DFT results

r²SCAN run on Bi2AuNi [#164] finished: Im ε_inter at ħω = 3 eV = 14, Im ε_inter at ħω = 5 eV = 6.0
r²SCAN run on Sc6AsP3 [#11] finished: 3p orbital population per P atom (occupied states) = 4.1, DOS-weighted average of E − E_F over occupied P 3p states = -3.53 eV
HSE06 run on OsSrNa2Cl8 [#10] finished: calculated lowest direct bandgap = 1.89 eV
r²SCAN run on Sr3Ni4In2 [C2/m] finished: principal EFG component V_zz at the In site = 16.9 ×10²¹ V/m², asymmetry parameter η of the In EFG tensor = 0.15, In NQCC (absolute value) = 315 MHz, In NQR frequency ν_NQR (highest line) = 52.4 MHz
r²SCAN+rVV10 run on In2BaSb4 [#62] finished: conduction-band effective mass along b = 0.096 m_e, m_e*[001] = 0.53 m_e, effective electron mass in the a direction = 0.83 m_e
r²SCAN+U+rVV10 run on InAu2CuO6 [#15] finished: E_f = -0.70 eV/atom
r²SCAN run on Al6Ir5Fe [#65] finished: total magnetic moment per atom = 0.00 μ_B/atom
r²SCAN+U run on Mn2NbV3P6O24 [#1] finished: 3p orbital population per P atom (occupied states) = 1.0, normalized first moment of the occupied P 3p projected density of states about the VBM = -6.89 eV, 2p orbital population per O atom (occupied states) = 5.0, normalized first moment of the occupied O 2p projected density of states about the VBM = -4.72 eV
r²SCAN+rVV10 run on SnRhS3 [#11] finished: shortest Rh–S bond length = 2.38 Å, shortest Sn–S bond length = 2.49 Å
r²SCAN+rVV10 shifted to the HSE06 gap run on RaH2Cl4 [#70] finished: energy at which direct absorption first reaches 1 per micrometre = 6.93 eV, calculated optical absorption onset relative to E_g = 0.08 eV, energy at which direct absorption first reaches 10 per micrometre = 7.25 eV, direct optical absorption coefficient α at λ = 589 nm = 0.00 per μm, ideal solar cell efficiency η (thickness L = 0.5 μm, direct absorption) = 0.0 %
r²SCAN+rVV10 run on InEuCl3 [#63] finished: shortest Eu–Cl bond length = 2.83 Å, shortest In–Cl bond length = 3.06 Å
r²SCAN run on Cu2SrO2 [#141] finished: in-plane (ab) hole effective mass = 1.4 m_e, hole eff. mass (c direction) = 5.2 m_e
r²SCAN run on PtCu4O5 [#10] finished: density of states at the Fermi energy including spin-orbit interaction = 0.29 per eV per atom, cohesive energy E_c including the spin-orbit interaction = 4.21 eV/atom
r²SCAN run on Ba2ZnP2O8 [#12] finished: calculated electronic band gap = 4.17 eV
r²SCAN run on Ru2Y2CP2 [#12] finished: average volume of yttrium atoms by Bader partitioning = 14.8 Å3, average volume of ruthenium atoms by Bader partitioning = 16.7 Å3, average volume of carbon atoms by Bader partitioning = 12.5 Å3, average volume of phosphorus atoms by Bader partitioning = 19.9 Å3
r²SCAN+rVV10 run on Ag2BiAsTe4 [P2/m] finished: Im ε_inter at ħω = 0.5 eV = 4.8, Im ε_inter at ħω = 0.75 eV = 2.8, Im ε_inter at ħω = 1 eV = 7.2, Im ε_inter at ħω = 1.25 eV = 26, Im ε_inter at ħω = 1.5 eV = 70, Im ε_inter at ħω = 2 eV = 71